Simulation summary

Ta6CN2 in P-31m by r2SCAN => bulk modulus K 296 GPa
CuGa2Te4 in I-4 by r2SCAN+rVV10 => heat of formation -0.28 eV atom⁻¹
Cu2BeSiTe4 in I-4 by the study of doping limits (r2SCAN, against HSE06's band edges) => p-type pinning level E_pin − E_VBM -0.16 eV, n-type dopability limit below the conduction-band minimum (CBM) 0.796 eV
Sc5O7 in C2/m by r2SCAN+rVV10 => heat of formation -3.74 eV atom⁻¹